formula; space group; case; measured; theory; remark; work function Φ [eV]
S3Sb2; -; neutral S-on-Sb antisite (S_Sb) (site 2 of 2) in a sheet, 30-atom host supercell; -; PBEsol; doubtful; 4.5
BaIn5Rh2; Immm; (010) face, 19.5 Å thin film; -; r²SCAN+SOC; -; 3.7
Nb4SiZn; P4/mcc; (101) face, 3.9 Å thin film; -; PBEsol; -; 4.2
Zr4AuAg; P4/mmm; (110) surface, 9.2 Å film; -; MS-B86bl; -; 3.6
Co5Pd2; C2/m; (100) surface, 8.4 Å film; -; PBEsol+SOC; -; 4.7
GaPd2Sr; P6_3/mmc; (10-10) face, 7.5 Å thin film; -; r2SCAN; -; 3.2
NiScTi; Pnma; (001) face, 14.7 Å thin film; -; vdW-DF2; -; 3.4
OsTe2; Pnnm; (100) face, 10.5 Å thin film; -; HSE06; doubtful; 4.6
AuAsTe; Cm; (010) surface, 10.0 Å film; -; HSE06; -; 4.8
Al5Rh4Ru; P4/mmm; (110) face, 6.3 Å thin film; -; HSE12; doubtful; 4.7
In2O5V; Cmcm; (010) face, 10.7 Å thin film; -; r2SCAN; -; 4.5
BaIrNiZn; R3m; (11-20) surface, 8.5 Å film; -; PBEsol; -; 3.4
CuNb2; I4/mcm; (101) face, 9.5 Å thin film; -; LDA; -; 4.4
NbO-type NW; -; (110) face, 6.7 Å thin film; NW (phase not stated): work function 5 eV; HSE06; -; 3.4
Bi2GeRh3; Cmc2_1; (100) face, 5.8 Å thin film; -; HSE06; -; 4.3
Ni2Pd; P-3m1; (10-10) face, 6.7 Å thin film; -; PBEsol; -; 5.0
INU; P4/nmm; sheet, number of layers: 2; -; rVV10+SOC; doubtful; 4.4
Sc2Co2Si; C2/c; (010) surface, 10.0 Å film; -; r²SCAN+rVV10; -; 3.8
C3HfNbW; P3m1; (11-20) face, 7.9 Å thin film; -; HSE06; -; 3.7
NbTiV; P4/nmm; (110) face, 6.7 Å thin film; -; SCAN+rVV10; -; 4.7
AgCu4Pt2; R3m; (11-20) face, 6.7 Å thin film; -; HSE06; -; 4.4
C2CoSc; P4/nmm; (100) face, 15.0 Å thin film; -; HSE06; -; 3.8
Ag3CaIn; I4mm; (100) face, 8.2 Å thin film; -; HISS+SOC; -; 3.8
Au2ScSi; Cmcm; (001) face, 3.5 Å thin film; -; r2SCAN; -; 4.6